Within rev-vdW-DF2, the reaction Cu(dmap)2* → Cu(dmap)* + dmap* on Al-terminated θ-CuAl2(001) (dmap: 1-dimethylamino-2-propoxide) (remark: this method puts whole depositions too far uphill) is found to have a reaction energy (each species adsorbed separately) of -1.23 eV.

The reaction MoO2Cl* → MoO2* + Cl* (further dissociation; following MoO2Cl2 → MoO2Cl* + Cl*; the grafted Mo is bonded to one N and one Ti of the surface) on pristine TiN(100) surface (1.16 nm² surface cell) was studied in RPBE//r²SCAN+rVV10 (remark: not checked against measurements; other bonds change too), where its reaction energy equals 0.90 eV.

the reaction SiFCH3* → SiCH3* + F* on Si-terminated TaSi2(10-12) was studied in optB88-vdW//rev-vdW-DF2 (remark: not checked against measurements), where its reaction energy (each species adsorbed separately) equals -0.25 eV.

The reaction PCl3 → PCl2* + Cl* (opening one of the surface's Si-O bonds) on a-SiO$_{2}$ in the dried state (surface concentration of free OH: 1.4/nm²) with Si sites that are strained and exposed (1.45 nm² supercell) was studied in rev-vdW-DF2//r²SCAN+rVV10 (remark: not checked against measurements; one patch of a glass that a learned potential made; the slab has a lower form), where its reaction energy (from the separated reactants to the adsorbed products) equals -1.42 eV.

Within optB88-vdW//rev-vdW-DF2, the reaction MoO2(NH)Br2* → MoO2Br2* + NH* on Mo/N-terminated β-Mo2N(001) (remark: this method puts whole depositions too far uphill) is found to have a reaction energy (each species adsorbed separately) of -1.34 eV.

Within r²SCAN+rVV10, the etch step *ReCl4 + *Cl → ReCl5(g) (the Re is an adatom, and takes Cl from the terrace) on Re(0001) with 1.0 Cl per nm² on its terrace (1.05 nm² cell) (remark: not checked against measurements; a structure isn't fully relaxed) is found to have a reaction energy (to the adsorbed product in its lowest form found) of 0.73 eV.

the elementary step WO$_{2}$Cl$_{2}$* + SiH$_{3}$* → WO$_{2}$Cl* + SiH$_{3}$Cl* on Si-terminated tetragonal WSi$_{2}$(112) was studied in optB88-vdW//rev-vdW-DF2 (remark: this method puts whole depositions too far uphill), where its reaction energy (each species adsorbed separately) equals 0.49 eV.

Within rev-vdW-DF2, dissociation of surface-bound cyclo[CH$_{2}$CH$_{2}$CH$_{2}$CH$_{2}$CHCH] into cyclo[CH$_{2}$CH$_{2}$CH$_{2}$CHCHCH]* and H* on Al$_{3}$Ti(110) terminated by Al (remark: not checked against measurements) is found to have a reaction energy (each species adsorbed separately) of 0.15 eV.

conversion of surface-bound cyclo[C(CHCH$_{3}$)CHCHCHCH] to cyclo[C(CHCH$_{2}$)CHCHCHCH] by O adatoms, with OH* as co-product, on Ir(211) was studied in r²SCAN+rVV10//rev-vdW-DF2 (remark: not checked against measurements), where its reaction energy (each species adsorbed separately) equals -0.36 eV.

Within r²SCAN+rVV10//rev-vdW-DF2, the surface reaction Rh(CH$_{2}$CHCH$_{2}$)(CO)$_{2}$* + O* ⟶ Rh(CH$_{2}$CHCH$_{2}$)(CO)* + CO$_{2}$* on the Rh(111) slab (remark: this method puts whole depositions too far uphill; the slab's lower magnetic state isn't used) is found to have a reaction energy (each species adsorbed separately) of 1.02 eV.

CH$_{3}$OH* → CH$_{3}$O* + H* on Ru(0001) was studied in RPBE//rev-vdW-DF2 (remark: not checked against measurements), where its reaction energy (each species adsorbed separately) equals -0.46 eV.

the breakup of surface-bound SiClF$_{3}$ into surface-bound SiClF$_{2}$ and F fragments on (021)-oriented, Si-terminated C49 TiSi$_{2}$ (crystal axes chosen so that a < c < b) was studied in optB88-vdW//rev-vdW-DF2 (remark: not checked against measurements), where its reaction energy (each species adsorbed separately) equals -0.46 eV.

Ir(PF$_{3}$)$_{2}$* → Ir(PF$_{3}$)* + PF$_{3}$* over the Si-terminated (011) facet of IrSi (b < a < c) was studied in RPBE//rev-vdW-DF2 (remark: this method puts whole depositions too far uphill), where its reaction energy (each species adsorbed separately) equals 0.44 eV.

the reaction MoF2* + H* → MoF* + HF* on Mo(321) was studied in optB88-vdW//rev-vdW-DF2 (remark: this method puts whole depositions too far uphill), where its reaction energy (each species adsorbed separately) equals 1.55 eV.

the reaction SiN(CH3)2* + H* → HN(CH3)2* + Si* on Si-terminated Mo5Si3(110) was studied in r²SCAN+rVV10//rev-vdW-DF2 (remark: not checked against measurements), where its reaction energy (each species adsorbed separately) equals 0.88 eV.

*SiHI → *SiI + *H on the Co/Si-terminated CoSi(100) facet was studied in r²SCAN+rVV10//rev-vdW-DF2 (remark: not checked against measurements; a bond is so stretched that an adsorbate may be little more than its pieces; the slab's lower magnetic state isn't used), where its reaction energy (each species adsorbed separately) equals 0.03 eV.